Simulation summary

Within transition-state theory on r2SCAN+rVV10, the reaction HfCpCl3 → Hf(C5H5)Cl2* + Cl* (HfCpCl3 = trichloro(cyclopentadienyl)hafnium) at a full inhibitor layer of bis(dimethylamino)dimethylsilane (bound by SiMe2(NMe2)2 → SiC4H12N* + C2H6N*; 1.3 per nm²), less one molecule per cell, on clean (110) surface of tungsten (1.48 nm² periodic slab, gas held at 10 Pa) (remark: not checked against measurements; an upper limit; with estimated vibrations) is found to have a log10(r_net / s⁻¹) per site at 150 °C, competing reactions neglected of 4.1, a log10(r_net / s⁻¹) per site at 250 °C, competing reactions neglected of 4.1 and a log10(r_net / s⁻¹) per site at 350 °C, competing reactions neglected of 4.1.
The reaction MoO2Cl2 → MoOCl2* + O* at a full inhibitor layer of acetic acid (bound by AcOH → C2H3O* + O* + ½ H2; 3.9 per nm²) on clean (110) surface of molybdenum (1.54 nm² periodic slab, gas held at 10 Pa) was studied in transition-state theory on rev-vdW-DF2//r2SCAN+rVV10 (remark: not checked against measurements; its electronic state is in doubt; the product can fall back, so it assumes a further step that takes 1 s; with estimated vibrations), where its log10(r_net / s⁻¹) per site at 250 °C, competing reactions neglected equals 3.9, its log10(r_net / s⁻¹) per site at 400 °C, competing reactions neglected equals 1.2 and its log10(r_net / s⁻¹) per site at 550 °C, competing reactions neglected equals -1.6.
Within transition-state theory on ωB97M-V//r2SCAN+rVV10, the reaction N-H* + MoO2Cl2 → N-MoO2Cl* + HCl at a full inhibitor layer of 1,2,4-triazole (bound by triazole + NH2* → C2H2N3* + NH3; 3.4 per nm²), less one molecule per cell, on a-Si3N4 with an areal density of 4.3 per nm² for NH2 and 4.3 per nm² for NH (1.16 nm² periodic slab, gas held at 10 Pa) (remark: not checked against measurements; its edge-sharing tetrahedra may be unusually reactive; one patch of a glass that a learned potential made; the slab has a lower form; with estimated vibrations) is found to have a log10(r_net / s⁻¹) per site at 250 °C, competing reactions neglected of -6.2, a log10(r_net / s⁻¹) per site at 400 °C, competing reactions neglected of -4.0 and a log10(r_net / s⁻¹) per site at 550 °C, competing reactions neglected of -3.4.
Within transition-state theory on rev-vdW-DF2//r2SCAN+rVV10, the reaction Ru(chd)(CO)3 → C9H7O3Ru* + H* (by C-H scission; Ru(chd)(CO)3 = tricarbonyl(1,3-cyclohexadiene)ruthenium) at a full inhibitor layer of 3-hexyne (bound by hexyne → C6H9* + ½ H2; 3.2 per nm²), less one molecule per cell, on bare Ru(0001) (1.57 nm² cell, gas at 10 Pa) (remark: not checked against measurements; a product has no bond to the surface, and might desorb; assumes that the H is carried off; with estimated vibrations) is found to have a log10(r_net / s⁻¹) per site at 150 °C, competing reactions neglected of -13.9, a log10(r_net / s⁻¹) per site at 250 °C, competing reactions neglected of -12.0 and a log10(r_net / s⁻¹) per site at 350 °C, competing reactions neglected of -10.7.
Within transition-state theory on rev-vdW-DF2//r2SCAN+rVV10, the reaction Mo(CO)6 → Mo(CO)5* + CO at a full inhibitor layer of 2,2,6,6-tetramethyl-3,5-heptanedione (enol) (bound by Hthd + OH* → C11H19O2* + H2O; 1.8 per nm²) on amorphous Al2O3 surface with an OH density of 7.2 nm⁻² (1.11 nm² periodic slab, gas held at 10 Pa) (remark: not checked against measurements; a structure isn't fully relaxed; from a constrained structure, not a true saddle; one patch of a glass that a learned potential made; the final products' energy is unknown; the slab has a lower form; with estimated vibrations) is found to have a log10(r_net / s⁻¹) per site at 150 °C, competing reactions neglected of -57.3, a log10(r_net / s⁻¹) per site at 250 °C, competing reactions neglected of -46.4 and a log10(r_net / s⁻¹) per site at 350 °C, competing reactions neglected of -39.0.
The reaction aniline → NHPh* + H* (by N-H scission) on clean (111) surface of iridium (1.02 nm² periodic slab, gas held at 10 Pa) was studied in transition-state theory on r2SCAN+rVV10 (remark: this method missed its lab check on sticking probabilities; assumes that the H is carried off), where its log10(r_net / s⁻¹) per site at 150 °C, competing reactions neglected equals 2.9, its log10(r_net / s⁻¹) per site at 250 °C, competing reactions neglected equals 4.3, its log10(r_net / s⁻¹) per site at 350 °C, competing reactions neglected equals 4.3 and its log10(r_net / s⁻¹) per site at 450 °C, competing reactions neglected equals 4.3.
The reaction PH3 → PH2* + H* on bare Ge(100), with buckled dimers (p(2×2)) (1.28 nm² cell, gas at 10 Pa) was studied in transition-state theory on optB88-vdW//r2SCAN+rVV10 (remark: r2SCAN+rVV10 missed its lab check on sticking probabilities; a by-product's leaving isn't counted; a lower path may exist; the product can fall back, so it assumes a further step that takes 1 s), where its log10(r_net / s⁻¹) per site at 150 °C, competing reactions neglected equals 0.9, its log10(r_net / s⁻¹) per site at 250 °C, competing reactions neglected equals -1.4, its log10(r_net / s⁻¹) per site at 350 °C, competing reactions neglected equals -2.9 and its log10(r_net / s⁻¹) per site at 450 °C, competing reactions neglected equals -4.0.
Within transition-state theory on HSE06-D3(BJ)//r2SCAN+rVV10, the reaction O-[C3H9Si]* + Hf(NMe2)4 → O-Hf(NMe2)3* + [C3H9Si]NMe2 (Hf(NMe2)4 = tetrakis(dimethylamido)hafnium) at a full inhibitor layer of (dimethylamino)trimethylsilane (bound by SiMe3(NMe2) + H* → SiC3H9* + C2H7N; 2.7 per nm²), less one molecule per cell, on amorphous WO3 with 4.1 OH/nm² (model of the native oxide on W) (1.46 nm² periodic slab, gas held at 10 Pa) (remark: not checked against measurements; from a constrained structure, not a true saddle; one patch of a glass that a learned potential made; the constraint may raise the top; with estimated vibrations) is found to have a log10(r_net / s⁻¹) per site at 150 °C, competing reactions neglected of -29.7, a log10(r_net / s⁻¹) per site at 250 °C, competing reactions neglected of -25.1 and a log10(r_net / s⁻¹) per site at 350 °C, competing reactions neglected of -22.0.
Within transition-state theory on HSE06-D3(BJ)//r2SCAN+rVV10, the reaction O-H* + Ru(C6H6)(chd) → O-Ru(C6H6)(chd·H)* (Ru(C6H6)(chd) = (benzene)(1,3-cyclohexadiene)ruthenium) on amorphous HfO2 surface with an OH density of 6.7 nm⁻² (1.19 nm² periodic slab, gas held at 10 Pa) (remark: r2SCAN+rVV10 missed its lab check on sticking probabilities; a lower path may exist; one patch of a glass that a learned potential made; the product can fall back, so it assumes a further step that takes 1 s) is found to have a log10(r_net / s⁻¹) per site at 150 °C, competing reactions neglected of -11.5, a log10(r_net / s⁻¹) per site at 250 °C, competing reactions neglected of -9.8, a log10(r_net / s⁻¹) per site at 350 °C, competing reactions neglected of -10.4 and a log10(r_net / s⁻¹) per site at 450 °C, competing reactions neglected of -11.0.
The reaction C5H7O2* + H2O → Hacac + OH* at a full inhibitor layer of acetylacetone (enol) (bound by Hacac + OH* → C5H7O2* + H2O; 2.8 per nm²) on OH-terminated wz-CoO(0001), 5.7 bridge-bonded OH per nm², a model for cobalt's native oxide (1.40 nm² periodic slab, gas held at 10 Pa) was studied in transition-state theory on optB88-vdW//r2SCAN+rVV10 (remark: r2SCAN+rVV10 missed its lab check on layers' densities and losses; a higher saddle may lie on the way; a lower path may exist; includes a rearrangement of the surface; the saddle may be that of another motion; this method nearly closes the oxide's gap), where its log10(r_net / s⁻¹) per site at 150 °C, competing reactions neglected equals -6.7, its log10(r_net / s⁻¹) per site at 250 °C, competing reactions neglected equals -4.5, its log10(r_net / s⁻¹) per site at 350 °C, competing reactions neglected equals -3.5 and its log10(r_net / s⁻¹) per site at 450 °C, competing reactions neglected equals -2.8.
Within transition-state theory on optB88-vdW//r2SCAN+rVV10, the reaction C6H6N* + H2 → aniline + H* at a full inhibitor layer of aniline (bound by aniline + OH* → C6H6N* + H2O; 2.7 per nm²) on amorphous TiO2 with 4.1 OH per nm² (1.46 nm² cell, gas at 10 Pa) (remark: r2SCAN+rVV10 missed its lab check on layers' densities and losses; one patch of a glass that a learned potential made) is found to have a log10(r_net / s⁻¹) per site at 150 °C, competing reactions neglected of -12.6, a log10(r_net / s⁻¹) per site at 250 °C, competing reactions neglected of -8.9, a log10(r_net / s⁻¹) per site at 350 °C, competing reactions neglected of -6.6 and a log10(r_net / s⁻¹) per site at 450 °C, competing reactions neglected of -5.2.
The reaction Ru(tmm)(CO)3 → Ru(tmm)(CO)2* + CO (Ru(tmm)(CO)3 = tricarbonyl(trimethylenemethane)ruthenium) at a full inhibitor layer of octylphosphonic acid (bound by OctPO3H2 + OH* → PC8H18O3* + H2O; 0.7 per nm²) on methylated amorphous SiO2 (a model of SiOCH), with 2.8 Si-CH3 and 1.4 OH per nm² (1.45 nm² cell, gas at 10 Pa) was studied in transition-state theory on optB88-vdW//r2SCAN+rVV10 (remark: not checked against measurements; a spectator ligand has slipped on or left its metal; from a constrained structure, not a true saddle; one patch of a glass that a learned potential made; the constraint may raise the top; the slab may have a lower form; the true top may be higher; with estimated vibrations), where its log10(r_net / s⁻¹) per site at 150 °C, competing reactions neglected equals -18.3, its log10(r_net / s⁻¹) per site at 250 °C, competing reactions neglected equals -14.9 and its log10(r_net / s⁻¹) per site at 350 °C, competing reactions neglected equals -12.6.
Within transition-state theory on rev-vdW-DF2//r2SCAN+rVV10, the reaction O-H* + Ru(EtCp)(NC4H4) → O-Ru(NC4H4)* + EtCpH (Ru(EtCp)(NC4H4) = (ethylcyclopentadienyl)(pyrrolyl)ruthenium) on TiN(111) covered by a complete O layer continuing the N sublattice, with H on one third of the O atoms (0.93 nm² periodic slab, gas held at 10 Pa) (remark: this method missed its lab check on sticking probabilities; the path was followed in a higher electronic state; with estimated vibrations) is found to have a log10(r_net / s⁻¹) per site at 150 °C, competing reactions neglected of -15.9, a log10(r_net / s⁻¹) per site at 250 °C, competing reactions neglected of -13.1, a log10(r_net / s⁻¹) per site at 350 °C, competing reactions neglected of -11.1 and a log10(r_net / s⁻¹) per site at 450 °C, competing reactions neglected of -9.7.
Within transition-state theory on optB88-vdW//r2SCAN+rVV10, the reaction Ru(tmm)(CO)3 → Ru(tmm)(CO)2* + CO (Ru(tmm)(CO)3 = tricarbonyl(trimethylenemethane)ruthenium) at a full inhibitor layer of bis(dimethylamino)dimethylsilane (bound by SiMe2(NMe2)2 + H* → SiC4H12N* + C2H7N; 1.4 per nm²), less one molecule per cell, on OH-covered Cu2O(100) (5.6 bridging OH per nm²), a model for native Cu oxide (1.43 nm² periodic slab, gas held at 10 Pa) (remark: not checked against measurements; an unconfirmed saddle; with estimated vibrations) is found to have a log10(r_net / s⁻¹) per site at 150 °C, competing reactions neglected of -6.9, a log10(r_net / s⁻¹) per site at 250 °C, competing reactions neglected of -5.7 and a log10(r_net / s⁻¹) per site at 350 °C, competing reactions neglected of -4.9.
Within transition-state theory on optB88-vdW//r2SCAN+rVV10, the reaction [C2H3O2]* + MoO2Cl2 → Cl* + [C2H3O2]MoO2Cl* at a full inhibitor layer of acetic acid (bound by AcOH + OH* → C2H3O2* + H2O; 3.9 per nm²) on amorphous Ta2O5 surface with an OH density of 4.7 nm⁻² (1.27 nm² periodic slab, gas held at 10 Pa) (remark: not checked against measurements; a lower path may exist; from a constrained structure, not a true saddle; in the adsorbed product the ligand only bridges to the surface; one patch of a glass that a learned potential made; the product can fall back, so it assumes a further step that takes 1 s; the reference layer relaxed to a lower form; the slab has a lower form; the top may be a constrained point on the way into the layer; with estimated vibrations) is found to have a log10(r_net / s⁻¹) per site at 250 °C, competing reactions neglected of -7.3, a log10(r_net / s⁻¹) per site at 400 °C, competing reactions neglected of -9.0 and a log10(r_net / s⁻¹) per site at 550 °C, competing reactions neglected of -10.1.
Within transition-state theory on r2SCAN+rVV10, the reaction Cl* + B2H6 → H* + B2H5Cl on Si0.5Ge0.5(100)-(2×1):Cl (1 Cl per dimer atom) (1.22 nm² periodic slab, gas held at 10 Pa) (remark: this method missed its lab check on sticking probabilities; a lower path may exist; one random arrangement of the alloy) is found to have a log10(r_net / s⁻¹) per site at 150 °C, competing reactions neglected of -17.1, a log10(r_net / s⁻¹) per site at 250 °C, competing reactions neglected of -13.6, a log10(r_net / s⁻¹) per site at 350 °C, competing reactions neglected of -11.2 and a log10(r_net / s⁻¹) per site at 450 °C, competing reactions neglected of -9.4.
Within transition-state theory on HSE06-D3(BJ)//r2SCAN+rVV10, the reaction N-H* + Si3H8 → N-SiH2(SiH3)* + SiH4 on amorphous Si2N2O slab bearing NH2 (1.7 nm⁻²), OH (3.4 nm⁻²) and NH (3.4 nm⁻²) (1.18 nm² periodic slab, gas held at 10 Pa) (remark: r2SCAN+rVV10 missed its lab check on sticking probabilities; its edge-sharing tetrahedra may be unusually reactive; one patch of a glass that a learned potential made; the slab has a lower form; with estimated vibrations) is found to have a log10(r_net / s⁻¹) per site at 150 °C, competing reactions neglected of -13.1, a log10(r_net / s⁻¹) per site at 250 °C, competing reactions neglected of -10.8, a log10(r_net / s⁻¹) per site at 350 °C, competing reactions neglected of -9.2 and a log10(r_net / s⁻¹) per site at 450 °C, competing reactions neglected of -8.1.
The reaction OH* + BuSH → SBu* + H2O (BuSH = butanethiol) on OH-functionalized 4H-SiC(0001) with one group on each top-layer Si atom (0.98 nm² periodic slab, gas held at 10 Pa) was studied in transition-state theory on r2SCAN+rVV10 (remark: this method missed its lab check on sticking probabilities; a higher saddle may lie on the way; on the hexagonally stacked one of this polytype's two terraces), where its log10(r_net / s⁻¹) per site at 150 °C, competing reactions neglected equals -35.9, its log10(r_net / s⁻¹) per site at 250 °C, competing reactions neglected equals -29.5, its log10(r_net / s⁻¹) per site at 350 °C, competing reactions neglected equals -25.2 and its log10(r_net / s⁻¹) per site at 450 °C, competing reactions neglected equals -22.0.
The reaction C4H12NOSi* + H2 → C4H13NOSi + H* at a full inhibitor layer of bis(dimethylamino)dimethylsilane (bound by SiMe2(NMe2)2 + H* → SiC4H12N* + C2H7N; 2.3 per nm²) on hydroxylated monoclinic ZrO2(-111) facet bearing 4.5 bridging OH groups per square nanometer (1.33 nm² periodic slab, gas held at 10 Pa) was studied in transition-state theory on r2SCAN+rVV10 (remark: this method missed its lab check on layers' densities and losses; a higher saddle may lie on the way; other bonds change too; with estimated vibrations), where its log10(r_net / s⁻¹) per site at 150 °C, competing reactions neglected equals -23.1, its log10(r_net / s⁻¹) per site at 250 °C, competing reactions neglected equals -16.9, its log10(r_net / s⁻¹) per site at 350 °C, competing reactions neglected equals -12.8 and its log10(r_net / s⁻¹) per site at 450 °C, competing reactions neglected equals -9.9.
Within transition-state theory on optB88-vdW//r2SCAN+rVV10, the reaction pyridine → C5H5N* (in which its C bonds to the surface's O) on disordered RuO2 layer on Ru(0001), with 3.8 OH per nm² (a model of ruthenium's native oxide) (1.57 nm² periodic slab, gas held at 10 Pa) (remark: r2SCAN+rVV10 missed its lab check on sticking probabilities; a higher saddle may lie on the way; includes a rearrangement of the surface; its electronic state is in doubt; one patch of a glass that a learned potential made; the product can fall back, so it assumes a further step that takes 1 s; with estimated vibrations) is found to have a log10(r_net / s⁻¹) per site at 150 °C, competing reactions neglected of -16.3, a log10(r_net / s⁻¹) per site at 250 °C, competing reactions neglected of -13.5, a log10(r_net / s⁻¹) per site at 350 °C, competing reactions neglected of -13.2 and a log10(r_net / s⁻¹) per site at 450 °C, competing reactions neglected of -13.2.
The reaction Hf(OiPr)4 → C12H27HfO4* + H* (by C-H scission; Hf(OiPr)4 = tetraisopropoxohafnium) at a full inhibitor layer of aniline (bound by aniline → C6H6N* + ½ H2; 5.4 per nm²) on clean (111) surface of copper (1.48 nm² periodic slab, gas held at 10 Pa) was studied in transition-state theory on optB88-vdW//r2SCAN+rVV10 (remark: not checked against measurements; a higher saddle may lie on the way; a surface atom is drawn up, over an unknown barrier; an unconfirmed saddle; assumes that the H is carried off; the inhibitors move aside, over an unknown barrier; with estimated vibrations), where its log10(r_net / s⁻¹) per site at 150 °C, competing reactions neglected equals -19.3, its log10(r_net / s⁻¹) per site at 250 °C, competing reactions neglected equals -16.5 and its log10(r_net / s⁻¹) per site at 350 °C, competing reactions neglected equals -14.5.
The reaction Cl* + SiH3Cl → H* + SiH2Cl2 on Si(100)-(2×1), with one Cl on each dimer atom (1.18 nm² cell, gas at 10 Pa) was studied in transition-state theory on optB88-vdW//r2SCAN+rVV10 (remark: r2SCAN+rVV10 missed its lab check on sticking probabilities), where its log10(r_net / s⁻¹) per site at 150 °C, competing reactions neglected equals -14.2, its log10(r_net / s⁻¹) per site at 250 °C, competing reactions neglected equals -11.3, its log10(r_net / s⁻¹) per site at 350 °C, competing reactions neglected equals -9.4 and its log10(r_net / s⁻¹) per site at 450 °C, competing reactions neglected equals -8.0.